Crystal  Case  Method  Remark  Result
fluorosilicate glass (SiOF) with 7% F (modelled as Si36F8O68)  reaction Si-O + H2 → Si-H + H-O of one molecule with one Si-O bond, at one 1.62 Å bond picked for a low transition state, with the attacked Si bonded to 1 F and 3 O, and the leaving O to 2 Si at an angle of 122° to the bond, with the molecule beside it, before it reacts  r2SCAN+rVV10  the glass is a bond-switching model  Si–O distance (attacked atom to leaving atom) 1.62 Å; interatomic distance from the attacked Si center to the attacking H of the reacting molecule 3.81 Å; d(H_attacking–H_transferred) 0.74 Å; O(leaving)–H(transferred) distance 3.55 Å
Si<sub>4</sub>O<sub>5</sub>N<sub>2</sub> in non-crystalline form  reaction Si-O + H2O → Si-OH + H-O of one molecule with one Si-O bond, at one 1.67 Å bond picked for a low product, with the attacked Si bonded to 3 O and 1 N, and the leaving O to 2 Si at an angle of 91° to the bond, at the transition state  r2SCAN+rVV10  a learned potential made the glass; the highest of 3 saddles  Si–O distance (attacked atom to leaving atom) 2.20 Å; distance between the attacked Si and the O of the molecule 1.84 Å; distance of the transferred hydrogen atom from the molecule's oxygen atom 0.99 Å; O(leaving)–H(transferred) distance 2.07 Å
amorphous organosilicate dielectric (SiCOH) averaging 0.67 methyl groups per silicon atom (simulated as Si<sub>27</sub>C<sub>18</sub>O<sub>45</sub>H<sub>54</sub>)  reaction Si-O + H2S → Si-SH + H-O of one molecule with one Si-O bond, in the pre-reaction complex at one 1.63 Å bond selected for its low-energy transition state, attacked Si coordinated to 3 O and 1 C, leaving O to 2 Si at 140° to that bond  r2SCAN+rVV10  the glass is a bond-switching model  Si–O distance (attacked atom to leaving atom) 1.63 Å; distance between the attacked Si and the S of the molecule 3.86 Å; distance of the transferred hydrogen atom from the molecule's sulfur atom 1.34 Å; O(leaving)–H(transferred) distance 2.98 Å
SiO<sub>2</sub> in non-crystalline form  reaction Si-O + CH3OH → Si-OCH3 + H-O of one molecule with one Si-O bond, post-reaction structure for a 1.63 Å scissile bond chosen as representative, where the attacked silicon had 4 O ligands and the leaving oxygen bound 2 Si at 126° to the bond  r2SCAN+rVV10  a learned potential made the glass  Si–O distance (attacked atom to leaving atom) 3.24 Å; distance between the attacked Si and the O of the molecule 1.65 Å; distance of the transferred hydrogen atom from the molecule's oxygen atom 1.51 Å; O(leaving)–H(transferred) distance 0.99 Å
Al<sub>2</sub>SiO<sub>5</sub> in non-crystalline form  reaction Si-O + H2O → Si-OH + H-O of one molecule with one Si-O bond, at one 1.66 Å bond picked as typical, with the attacked Si bonded to 4 O, and the leaving O to 1 Si and 2 Al at angles of 106° and 116° to the bond, with the molecule beside it, before it reacts  r2SCAN+rVV10  a learned potential made the glass; other bonds change too  Si–O distance (attacked atom to leaving atom) 1.68 Å; distance between the attacked Si and the O of the molecule 3.54 Å; distance of the transferred hydrogen atom from the molecule's oxygen atom 0.99 Å; O(leaving)–H(transferred) distance 2.94 Å
BPSG with an atomic ratio B:P:Si = 3:2:14 (modeled as Si<sub>28</sub>B<sub>6</sub>P<sub>4</sub>O<sub>75</sub>)  reaction Si-O + H2O → Si-OH + H-O of one molecule with one Si-O bond, product state for one 1.62 Å Si–O bond chosen for a low-energy transition state, attacked Si bonded to 4 O, leaving O bonded to 2 Si with a bond angle of 133°  r2SCAN+rVV10  the glass is a bond-switching model  Si–O distance (attacked atom to leaving atom) 3.29 Å; distance between the attacked Si and the O of the molecule 1.62 Å; distance of the transferred hydrogen atom from the molecule's oxygen atom 1.69 Å; O(leaving)–H(transferred) distance 0.98 Å
phosphosilicate glass (PSG) with P:Si = 1:8 (Si<sub>32</sub>P<sub>4</sub>O<sub>74</sub> model)  reaction Si-O + HCl → Si-Cl + H-O of one molecule with one Si-O bond, post-reaction structure for a 1.61 Å scissile bond chosen as representative, where the attacked silicon had 4 O ligands and the leaving oxygen bound 2 Si at 158° to the bond  r2SCAN+rVV10  the glass is a bond-switching model  Si–O distance (attacked atom to leaving atom) 3.51 Å; distance between the attacked Si and the Cl of the molecule 2.01 Å; distance of the transferred hydrogen atom from the molecule's chlorine atom 3.38 Å; O(leaving)–H(transferred) distance 0.97 Å
amorphous carbon-doped silicon oxide (SiCOH) with a methyl/Si molar ratio of unity (represented by Si<sub>22</sub>C<sub>22</sub>O<sub>33</sub>H<sub>66</sub>)  reaction Si-O + H2 → Si-H + H-O of one molecule with one Si-O bond, unreacted molecule next to one representative bond, d(Si–O) = 1.63 Å, ∠Si–O–Si = 133°, attacked Si bound to 3 O + 1 C, leaving O to 2 Si  r2SCAN+rVV10  the glass is a bond-switching model  Si–O distance (attacked atom to leaving atom) 1.63 Å; interatomic distance from the attacked Si center to the attacking H of the reacting molecule 3.71 Å; d(H_attacking–H_transferred) 0.74 Å; O(leaving)–H(transferred) distance 2.54 Å
organosilicate glass (SiCOH) with 25% of its bridges as Si-CH<sub>2</sub>-Si (Si<sub>32</sub>C<sub>16</sub>O<sub>48</sub>H<sub>32</sub> model)  reaction Si-O + NH3 → Si-NH2 + H-O of one molecule with one Si-O bond, unreacted molecule beside one Si–O bond (1.62 Å, chosen for a low saddle-point energy), Si under attack 4-fold coordinated by O, leaving O 2-fold by Si at 162° to the bond  r2SCAN+rVV10  the glass is a bond-switching model  Si–O distance (attacked atom to leaving atom) 1.66 Å; distance between the attacked Si and the N of the molecule 2.11 Å; distance of the transferred hydrogen atom from the molecule's nitrogen atom 1.02 Å; O(leaving)–H(transferred) distance 2.59 Å
amorphous silicon oxycarbide with 9% C and no H (modelled as Si42C10O64)  reaction Si-O + NH3 → Si-NH2 + H-O of one molecule with one Si-O bond, at one 1.66 Å bond picked as typical, with the attacked Si bonded to 3 O and 1 C, and the leaving O to 2 Si at an angle of 129° to the bond, in the product  r2SCAN+rVV10  the glass is a bond-switching model  Si–O distance (attacked atom to leaving atom) 3.12 Å; distance between the attacked Si and the N of the molecule 1.72 Å; distance of the transferred hydrogen atom from the molecule's nitrogen atom 1.48 Å; O(leaving)–H(transferred) distance 1.01 Å
a-SiOₓ (x = 1.75, Si<sub>40</sub>O<sub>70</sub> model)  reaction Si-O + H2O → Si-OH + H-O of one molecule with one Si-O bond, at one 1.64 Å bond picked for a low transition state and for a low product, with the attacked Si bonded to 3 O and 1 Si, and the leaving O to 2 Si at an angle of 139° to the bond, in the product  r2SCAN+rVV10  the glass is a bond-switching model  Si–O distance (attacked atom to leaving atom) 3.29 Å; distance between the attacked Si and the O of the molecule 1.64 Å; distance of the transferred hydrogen atom from the molecule's oxygen atom 1.79 Å; O(leaving)–H(transferred) distance 0.97 Å
Si<sub>30</sub>C<sub>10</sub>O<sub>55</sub>H<sub>30</sub> supercell representing OSG (SiCOH) with 1 terminal methyl per 3 Si  reaction Si-O + HF → Si-F + H-O of one molecule with one Si-O bond, post-reaction structure for a 1.61 Å scissile bond chosen as representative, where the attacked silicon had 4 O ligands and the leaving oxygen bound 2 Si at 132° to the bond  r2SCAN+rVV10  the glass is a bond-switching model  Si–O distance (attacked atom to leaving atom) 2.14 Å; distance between the attacked Si and the F of the molecule 1.61 Å; distance of the transferred hydrogen atom from the molecule's fluorine atom 3.18 Å; O(leaving)–H(transferred) distance 0.98 Å
borosilicate glass (Si<sub>30</sub>B<sub>8</sub>O<sub>72</sub> model, Si:B = 15:4)  reaction Si-O + HF → Si-F + H-O of one molecule with one Si-O bond, unreacted molecule beside one Si–O bond (1.62 Å, chosen for a low saddle-point energy), Si under attack 4-fold coordinated by O, leaving O 2-fold by Si at 130° to the bond  r2SCAN+rVV10  the glass is a bond-switching model  Si–O distance (attacked atom to leaving atom) 1.62 Å; distance between the attacked Si and the F of the molecule 3.12 Å; distance of the transferred hydrogen atom from the molecule's fluorine atom 0.96 Å; O(leaving)–H(transferred) distance 3.33 Å
amorphous SiO<sub>2</sub> with one OH group per six Si atoms (Si<sub>36</sub>O<sub>75</sub>H<sub>6</sub> model)  reaction Si-O + H2 → Si-H + H-O of one molecule with one Si-O bond, before reaction, molecule next to a 1.61 Å scissile bond chosen as representative, where the attacked silicon has 4 O ligands and the leaving oxygen binds 2 Si at 134° to the bond  r2SCAN+rVV10  the glass is a bond-switching model  Si–O distance (attacked atom to leaving atom) 1.61 Å; interatomic distance from the attacked Si center to the attacking H of the reacting molecule 4.90 Å; d(H_attacking–H_transferred) 0.75 Å; O(leaving)–H(transferred) distance 5.14 Å
amorphous SiOCN with 11% H (modelled as Si40O40N18C10H14)  reaction Si-O + H2O → Si-OH + H-O of one molecule with one Si-O bond, at one 1.63 Å bond picked as typical, with the attacked Si bonded to 2 O, 1 N and 1 C, and the leaving O to 2 Si at an angle of 126° to the bond, with the molecule beside it, before it reacts  r2SCAN+rVV10  the glass is a bond-switching model  Si–O distance (attacked atom to leaving atom) 1.63 Å; distance between the attacked Si and the O of the molecule 4.08 Å; distance of the transferred hydrogen atom from the molecule's oxygen atom 0.98 Å; O(leaving)–H(transferred) distance 3.00 Å
Y<sub>2</sub>Si<sub>2</sub>O<sub>7</sub> in non-crystalline form  reaction Si-O + H2O → Si-OH + H-O of one molecule with one Si-O bond, at one 1.57 Å bond picked for a low transition state, with the attacked Si bonded to 4 O, and the leaving O to 1 Si and 1 Y at an angle of 139° to the bond, at the transition state  r2SCAN+rVV10  a learned potential made the glass; other bonds change too; the highest of 2 saddles; the attacked bond doesn't fully break; a higher saddle may lie on the way  Si–O distance (attacked atom to leaving atom) 1.65 Å; distance between the attacked Si and the O of the molecule 2.26 Å; distance of the transferred hydrogen atom from the molecule's oxygen atom 1.86 Å; O(leaving)–H(transferred) distance 0.99 Å
Si<sub>2</sub>N<sub>2</sub>O in non-crystalline form  reaction Si-O + NH3 → Si-NH2 + H-O of one molecule with one Si-O bond, at one 1.67 Å bond picked for a low product, with the attacked Si bonded to 2 O and 2 N, and the leaving O to 2 Si at an angle of 89° to the bond, with the molecule beside it, before it reacts  r2SCAN+rVV10  a learned potential made the glass  Si–O distance (attacked atom to leaving atom) 1.68 Å; distance between the attacked Si and the N of the molecule 1.94 Å; distance of the transferred hydrogen atom from the molecule's nitrogen atom 1.03 Å; O(leaving)–H(transferred) distance 2.78 Å
Hf<sub>2</sub>Si<sub>2</sub>O<sub>5</sub>N<sub>2</sub> in non-crystalline form  reaction Si-O + H2O → Si-OH + H-O of one molecule with one Si-O bond, initial state with the molecule next to a single representative bond, d(Si–O) = 1.59 Å, ∠Si–O–Hf = 129°, attacked Si bonded to 4 O, leaving O to 1 Si + 1 Hf  r2SCAN+rVV10  a learned potential made the glass; other bonds change too  Si–O distance (attacked atom to leaving atom) 1.60 Å; distance between the attacked Si and the O of the molecule 2.97 Å; distance of the transferred hydrogen atom from the molecule's oxygen atom 0.97 Å; O(leaving)–H(transferred) distance 2.08 Å